Simulation summary

With vdW-DF2, we obtain for W_Ta in Mg1 N4 Sc2 Ta1 in P2/m (1 in 4) a substitution energy E_sub of 2.0 eV.
With GGA-PBEsol, we obtain for Al1 P1 Si1 in Cm a volume of 20 Å3/atom.
With LDA, we obtain for Br_I in Ag1 Hg1 I1 S1 in P212121 (1 in 8) (remark: doubtful: it includes the strain energy of another functional's geometry) a substitution energy E_sub of -0.2 eV.
Calculations on Sn_Sb in Al1 In1 P1 Sb1 in Pmc21 (1 in 8) with r2SCAN+SOC (remark: doubtful) yield a substitution energy E_sub of 0.9 eV.
With r²SCAN, we obtain for Al1 B1 Ga1 In1 P4 in Pm a transverse wave speed cT in a polycrystalline solid of 3.766 km/s and a θD from the mean sound velocity of 463.6 K.
Calculations on Cl_P in Hf1 P2 Sc2 in P4/mbm (1 in 16) with HSE06 (remark: doubtful: it includes the strain energy of another functional's geometry) yield a substitution energy E_sub of 1.6 eV.
With PET-OMAD-S (machine-learned potential), we obtain for Nb11Mo in Cmmm a ΔEf of 0.0 eV per atom.
With r²SCAN, we obtain for Mo1 O3 Y1 in Pnma (remark: not the ground state) a volume of 12 Å3/atom.
With GGA-PBEsol, we obtain for a neutral Ca-on-In antisite (site 1 of 2) in CaIn2PbBr6 in R3 (30-atom cell) a net μ_spin per cell of 1 Bohr magnetons and a maximum spin magnetic moment on a single atom of 0.212 Bohr magnetons.
Calculations on I substituting for S (site 4 of 4) in BiS2 in C2/m (1 in 24) with rVV10 yield a net μ_spin per cell of 1 Bohr magnetons and a maximum spin magnetic moment on a single atom of 0.477 Bohr magnetons.
With GGA-PBEsol, we obtain for the (001) surface of GaAl2PAs2 in Immm (22.7 Å film) a workfunction of 4.7 eV.
With r²SCAN, we obtain for a (0 0 1) slab of Co3 Ni2 Pt1 in I41/amd (21.0 Å film) a surface energy per unit area of 2.6 J/m2.
Calculations on a (11-20) slab of Cu1 O1 S1 Sc1 in R-3m (3.6 Å film) with r²SCAN yield a CBM depth below vacuum of 3.5 eV.
Calculations on a (11-20) slab of Cd3 Mg1 S2 Se2 in R3m (10.5 Å film) with r²SCAN yield a VBM depth below vacuum of 6.1 eV.
With GGA-PBEsol, we obtain for YbIn2O4 in R-3m (remark: 4f levels left out) a calculated band gap of 0.6 eV.
With MACE-MPA-0 (machine-learned potential), we obtain for Co2Cu3NiAl6 in Pm a volume of 12 Å3/atom.
Calculations on a (1 0 0) slab of Co1 Ni1 Ta1 in I4mm (7.8 Å film) with MVS yield a N(E) within ~0.2 eV of EF of 0.745 states/eV per atom, a spin polarization near the Fermi level of -20.09 % and a maximum spin magnetic moment on a single atom of 1.564 Bohr magnetons.
With WC, we obtain for Ir_Fe in Ba2 Fe1 O6 Ru1 in Fm-3m (1 in 4) (remark: not the ground state; doubtful: it includes the strain energy of another functional's geometry) a substitution energy E_sub of 1.4 eV.
With r²SCAN, we obtain for Sb_Ge in Ge1 Se8 V4 in F-43m (1 in 4) a N(E) within ~0.4 eV of EF of 0.356 states/eV per atom, a spin polarization near the Fermi level of 72.35 %, a net μ_spin per cell of 29 Bohr magnetons and a maximum spin magnetic moment on a single atom of 1.926 Bohr magnetons.
Calculations on In2 N1 Ni6 in Fm-3m with GGA-PBEsol yield a ΔEf of -0.2 eV per atom.
With r²SCAN, we obtain for In_Ag in B2 LaAg (1 in 16) a N(E) within ~0.4 eV of EF of 0.983 states/eV per atom.
Calculations on Ni3 Rh1 in Pm-3m with SevenNet-0 (machine-learned potential) yield a volume of 12 Å3/atom.
Calculations on Sn_Al in Al1 As5 B1 Ga3 in Imm2 (1 in 5) with HSE06 yield a calculated energy gap between occupied and unoccupied states of 0.000 eV.
With HSE06, we obtain for a (10-10) slab of Ca1 Ga4 Ni1 Pd2 in R-3m (4.8 Å film) a workfunction of 4.0 eV.